Computed values

According to r2SCAN+rVV10, an O atom (bonded to 3 Al of the surface; one of 2 alike) of the adsorbed product of the step O2 → O* + O* (O2 dissociates at its O-O bond) on bare Al(111) (coverage 0.91 per nm²) (remark: the product may have lower forms) has a length of the shortest bond from oxygen to surface aluminum of 1.82 angstrom, a longest O–Al bond length to the surface of 1.84 angstrom and a perpendicular height above the outermost heavy atom of the adsorbate-free substrate of 0.8 angstrom.